First-principles data

When ZnSeO4 in Pmn21 is calculated with DFT (r2SCAN), the Vzz at the Zn nucleus is -3.43 ×10²¹ V/m², the (Vxx − Vyy)/Vzz at the Zn site is 0.41, the Zn quadrupolar coupling constant CQ (absolute value) is 10.1 MHz, the frequency of the uppermost Zn NQR line is 2.94 MHz, the Vzz at the Se nucleus is -5.11 ×10²¹ V/m² and the (Vxx − Vyy)/Vzz at the Se site is 0.11.

When Y₃RuAu₂ in P4/mmm is calculated with DFT (r2SCAN), the Vzz at the Ru nucleus is 3.10 ×10²¹ V/m², the (Vxx − Vyy)/Vzz at the Ru site is 0.00, the Ru quadrupolar coupling constant CQ (absolute value) is 34.5 MHz and the frequency of the uppermost Ru NQR line is 10.3 MHz.

When Ta3SeBr7 in P3m1 is calculated with r2SCAN+rVV10, the Vzz at the Ta nucleus is -19.7 ×10²¹ V/m², the (Vxx − Vyy)/Vzz at the Ta site is 0.08, the Ta quadrupolar coupling constant CQ (absolute value) is 1511 MHz, the frequency of the uppermost Ta NQR line is 324 MHz, the Vzz at the Se nucleus is 0.42 ×10²¹ V/m² and the (Vxx − Vyy)/Vzz at the Se site is 0.00.

When LaZnCl5 in C2/c is calculated with r2SCAN+rVV10, the Vzz at the La nucleus is 4.18 ×10²¹ V/m², the (Vxx − Vyy)/Vzz at the La site is 0.56, the La quadrupolar coupling constant CQ (absolute value) is 20.8 MHz, the frequency of the uppermost La NQR line is 4.31 MHz, the Vzz at the Zn nucleus is -1.11 ×10²¹ V/m² and the (Vxx − Vyy)/Vzz at the Zn site is 0.35.

When CsPd₂Cl₅ in Pnma is calculated with r2SCAN+rVV10, the Vzz at the Cs nucleus is 5.88 ×10²¹ V/m², the (Vxx − Vyy)/Vzz at the Cs site is 0.85, the Cs quadrupolar coupling constant CQ (absolute value) is 0.488 MHz and the frequency of the uppermost Cs NQR line is 0.096 MHz.

We ran r2SCAN+U on FeGa₂TeO₈ in Cmmm and found that its Vzz at the Te nucleus is 1.53 ×10²¹ V/m² and its (Vxx − Vyy)/Vzz at the Te site is 0.36.

We ran r2SCAN+U on CaV₂O₄ in Fddd and found that its Vzz at the Ca nucleus is 3.25 ×10²¹ V/m², its (Vxx − Vyy)/Vzz at the Ca site is 0.53, its Ca quadrupolar coupling constant CQ (absolute value) is 3.21 MHz, its frequency of the uppermost Ca NQR line is 0.667 MHz, its Vzz at the V nucleus is -7.27 ×10²¹ V/m² and its (Vxx − Vyy)/Vzz at the V site is 0.40.

When C₁₅H₁₃Cl₂CoN₅S in P1̄ is calculated with r2SCAN+rVV10, the Vzz at the Co nucleus is 4.40 ×10²¹ V/m², the (Vxx − Vyy)/Vzz at the Co site is 0.64, the Co quadrupolar coupling constant CQ (absolute value) is 44.7 MHz, the frequency of the uppermost Co NQR line is 9.16 MHz, the Vzz at the S nucleus is 22.2 ×10²¹ V/m² and the (Vxx − Vyy)/Vzz at the S site is 0.26.